crystal, case, functional, remark, result
"first intermediate in the aqueous cleavage of the Zn-O bond of Zn(OH)(H2O)2-OGa(OH)2(H2O) (a cluster model of an oxide of In, Ga, Zn or Sn, such as IGZO or ITO) by oxalic acid", "3 further explicit waters, etchant at 1 mol/L, a path on which the metal first binds the new group; at this point: with the bond whole and a new group other than water on the metal", B3LYP-D4/C-PCM, -, r(Zn–O_leaving) 2.083 Å
"first transition state in the aqueous cleavage of the Zn-O bond of Zn(OH)(H2O)2-OZn(OH)(H2O)2 (a cluster model of an oxide of In, Ga, Zn or Sn, such as IGZO or ITO) by HF2⁻", "3 further explicit waters, etchant at 1 mol/L, a path on which the metal first binds the new group; at this point: Zn-F forms", B3LYP-D4/C-PCM, -, r(Zn–O_leaving) 1.942 Å; imaginary frequency magnitude 101 cm-1; Zn-F distance (forming bond) 2.571 Å; bond angle between the attacking and departing groups 84 °
"the second transition state in the aqueous cleavage of the Zn-O bond of Zn(OH)(H2O)2-OIn(OH)2(H2O) (a cluster model of an oxide of In, Ga, Zn or Sn, such as IGZO or ITO) by H2O2 (keeping its O-O bond)", "3 further explicit waters, etchant at 1 mol/L, a path on which the metal first binds the new group; at this point: Zn-O breaks", B3LYP-D4/C-PCM, -, r(Zn–O_leaving) 2.553 Å; imaginary frequency magnitude 99 cm-1
gaseous Zn(OtBu)⁺, "singlet, cation of: (tert-butoxo)zinc", ωB97X-D3(BJ), the ion is at best metastable, d(Zn–O) 1.779 Å
"second transition state in the aqueous cleavage of the Zn-O bond of Zn(OH)(H2O)2-OZn(OH)(H2O)2 (a cluster model of an oxide of In, Ga, Zn or Sn, such as IGZO or ITO) by NH2OH (by its O)", "3 further explicit waters, etchant at 1 mol/L, a path on which the metal first binds the new group; at this point: Zn-O breaks", B3LYP-D4/C-PCM, -, r(Zn–O_leaving) 2.589 Å; imaginary frequency magnitude 109 cm-1
gaseous Zn(OEt)⁺, "singlet, cation of: ethoxozinc", ωB97X-D3(BJ), the ion is at best metastable, d(Zn–O) 1.780 Å
"first transition state in the aqueous cleavage of the Zn-O bond of Zn(OH)(H2O)2-OGa(OH)2(H2O) (a cluster model of an oxide of In, Ga, Zn or Sn, such as IGZO or ITO) by H2O2 (keeping its O-O bond)", "3 further explicit waters, etchant at 1 mol/L, a path on which the metal first binds the new group; at this point: Zn-O forms and 2 H transfers", B3LYP-D4/C-PCM, -, r(Zn–O_leaving) 2.006 Å; imaginary frequency magnitude 582 cm-1; Zn-O distance (forming bond) 2.230 Å; bond angle between the attacking and departing groups 87 °
"first transition state in the aqueous cleavage of the Zn-O bond of Zn(OH)(H2O)2-OIn(OH)2(H2O) (a cluster model of an oxide of In, Ga, Zn or Sn, such as IGZO or ITO) by HCl", "3 further explicit waters, etchant at 1 mol/L, its parts already together, a path on which the metal first binds the new group; at this point: Zn-Cl forms", B3LYP-D4/C-PCM, -, r(Zn–O_leaving) 1.966 Å; imaginary frequency magnitude 76 cm-1; Zn-Cl distance (forming bond) 3.043 Å; bond angle between the attacking and departing groups 75 °
"intermediate in the aqueous cleavage of the Zn-O bond of Zn(OH)(H2O)2-OIn(OH)2(H2O) (a cluster model of an oxide of In, Ga, Zn or Sn, such as IGZO or ITO) by HCl", "3 further explicit waters, etchant at 1 mol/L, its parts already together, a path on which the metal first binds the new group; at this point: with the bond whole and a new group other than water on the metal", B3LYP-D4/C-PCM, -, r(Zn–O_leaving) 2.001 Å; Zn–Cl bond distance (new bond) 2.235 Å; angle between the newly formed bond and the leaving-group bond 117 °
"first transition state in the aqueous cleavage of the Zn-O bond of Zn(OH)(H2O)2-OIn(OH)2(H2O) (a cluster model of an oxide of In, Ga, Zn or Sn, such as IGZO or ITO) by HF", "3 further explicit waters, etchant at 1 mol/L, a path on which the metal first binds the new group; at this point: Zn-F forms", B3LYP-D4/C-PCM, -, r(Zn–O_leaving) 1.970 Å; imaginary frequency magnitude 101 cm-1; Zn-F distance (forming bond) 2.630 Å; bond angle between the attacking and departing groups 68 °